Computed values

crystal	space group	case	theory	result
α-vanadium pentoxide	-	Ti substitutional on vanadium, growth conditions giving the lowest defect formation energy	r2SCAN+rVV10 with HSE06 band edges	formation energy with Fermi level at valence band top (charge +3) -0.24 eV; formation energy with Fermi level at valence band top (charge +1) 0.45 eV
palladium selenite	C2/m	Fe substitutional on Pd, assuming phase equilibrium with the bulk decomposition products	r2SCAN+rVV10 with HSE06 band edges	formation energy with Fermi level at valence band top (charge +1) 0.52 eV
YFe6Si6	P6/mmm	-	r2SCAN + SOC	magnetic anisotropy constant 0.10 MJ/m³; magnetic anisotropy energy 0.017 meV per magnetic atom
Hf4Au2CN	P-3m1	-	r2SCAN	field gradient Vzz (Au) -49.6 ×10²¹ V/m²; field gradient's asymmetry (Au) 0.00; quadrupole coupling size (Au) 657 MHz; highest NQR line (Au) 328 MHz
PtSTe on PdS2	-	-	r2SCAN+rVV10	interface dipole -0.088 eV
Fe2Pt3Au	P4/mmm	-	r2SCAN + SOC	orbital moments (spins along c, Fe) 0.063 μB; orbital moments (spins along a, Fe) 0.062 μB; orbital moments (spins along a, Au) -0.002 μB
Y4AuC2	Cmcm	197Au Mössbauer effect	r2SCAN	quadrupole splitting (Au) -1.68 mm/s; field gradient Vzz (Au) -14.2 ×10²¹ V/m²; field gradient's asymmetry (Au) 0.84
CuAu-ordered GaAlN2	-	-	r2SCAN	rms displacement along one axis at 0 K (Ga) 0.035 Å; rms displacement along one axis at 0 K (Al) 0.042 Å; rms displacement along one axis at 0 K (N) 0.048 Å
stibnite antimony trisulfide	Pnma	-	HSE06 + SOC	undoped Seebeck coefficient (c, 900 K) 32 μV/K
TiRhPt3	C2/m	-	r2SCAN	field gradient's asymmetry (Rh) 0.35
CaMnCoGe2	I-4m2	-	r2SCAN + SOC	orbital moments (spins along c, Mn) 0.015 μB; orbital moments (spins along a, Mn) 0.014 μB
TlNdSe2	R-3m	-	HSE06	undoped Seebeck coefficient (a, 900 K) 28 μV/K